Crystal, Symmetry, System, Method, Remark, Result
LaIn4AgS8, R3m, -, GGA-PBEsol, without LO-TO splitting, maximum zone-center phonon frequency (no LO-TO splitting) 338 cm^-1
AsSeCl, P3m1, under 4 GPa pressure, rVV10, -, lowest optical-branch frequency at the BZ center (negative for an imaginary mode) 119.2 cm^-1
NiAs-type ScTe, P63/mmc, +2% biaxial strain in the (11-20) plane, TPSS, -, DOS within ~0.2 eV of E_F 0.850 states/eV per atom; mean Fermi velocity ⟨v_F⟩ 2.909 10⁵ m/s
W3TiN4, P3m1, -, AM05, -, DOS within ~0.2 eV of E_F 0.487 states/eV per atom